DFT results

r2SCAN+rVV10 gives NF$_3$ on hydroxylated α-Al$_2$O$_3$(0001) with 15.3 bridging OH per nm² (0.73 intact molecules per nm²) a deformation energy of the surface of 0.00 eV, a deformation energy of the adsorbate of 0.00 eV, an interaction energy of the deformed adsorbate and surface of -0.25 eV, a nonlocal dispersion term of the adsorption energy of -0.14 eV, a zero-point energy change on adsorption of 0.02 eV and a highest harmonic wavenumber of the adsorbate of 1039 cm-1. ωB97M-V/SMD//B3LYP-D4 with 12 explicit outer waters plus a DLPNO-CCSD(T) correction found without them predicts that the reaction [TeO(OH)$_5$]⁻(aq) ⇌ [TeO$_2$(OH)$_4$]²⁻(aq) + H⁺(aq) (remark: the same calculation in ωB97M-V/SMD missed its lab check; the method's mean absolute error on like measurements is 1.9 log units) has a pKa at 25 °C of 11.3.